First-principles data

rev-vdW-DF2 predicts that adsorbed MoBr on the Mo–Si-terminated t-MoSi2(110) surface (t = tetragonal) has a smallest bond length between Mo of the adsorbate and Si of the surface of 2.35 Å, a shortest bond between an Mo atom of the adsorbate and an Mo atom of the surface of 2.40 Å and a d(Mo–Br) in the adsorbate of 2.44 Å.